Compound & Symmetry & Case & Functional & V/N [Å³ per atom] \\
\hline
mercury tungsten nitride (Hg$_3$WN$_4$) & I$\bar{4}$2m, #121 & -1% uniaxial strain along [001] & MACE-MPA-0 (machine-learned potential) & 17 \\